Compound; Symmetry; Case; Method; Remark; Enthalpy of formation [eV per atom]
half-Heusler TiNiSn; F-43m, cubic; -; DFT-PBE; -; -0.55
GaTe; -; ultrathin sheet; PBE+D3; -; -0.31
HfSiC2; P63mc; -; DFT (LDA); doubtful: it includes the strain energy of another functional's geometry; -0.03
hexagonal InGaO3; P63/mmc; -; DFT-PBEsol; -; -1.83
HfZrSiGeO8; I-4, tetragonal; superlattice, 1/1 stacking; DFT-PBE; doubtful: it includes the strain energy of another functional's geometry; -2.78
Sc2In2AlGaN6; Pmm2, orthorhombic; superlattice, 1/1 stacking; PET-MAD-S 1.6+D3(BJ) (machine-learned potential); -; -0.99
Cd2ZnHgS2Se2; R3m, rhombohedral; superlattice, 2/2 stacking; AM05; -; -0.50
WVO4; Pnc2, orthorhombic; -; WC; doubtful: it includes the strain energy of another functional's geometry; -2.15
TaW2; Fmmm; -; vdW-DF-C09; -; -0.08
Ru2RhNiAl4; Pmm2, orthorhombic; -; DFT-PBEsol; -; -0.80
PbI2; -; ultrathin sheet; PBE+D3(BJ); -; -0.86
ZrGeSi; Fdd2; -; PET-MAD-S 1.6 (machine-learned potential); -; -0.53
Na2Ag2TeSe; P4/nmm, tetragonal; superlattice, 2/2 stacking; SevenNet-0 (machine-learned potential); -; -0.60
In2Al2SbAs2P; Pmm2, orthorhombic; superlattice, 3/3 stacking; SevenNet-0 (machine-learned potential); -; -0.30
Sn2Ge2SeSTe2; Pm, monoclinic; superlattice, 2/2 stacking; rev-vdW-DF2; -; -0.24
cubic perovskite LaGaO3; -; -; DFT-PBEsol; -; -2.76